Computed values

Calculations on Ba4Hg2AsP3 (#1) (P1 ordering, 44% unlike pairs) with PBEsol (remark: doubtful: it relaxed to a cell whose proportions differ from the given one's by over 8%) yield a volume of 29.8 Å³ per atom.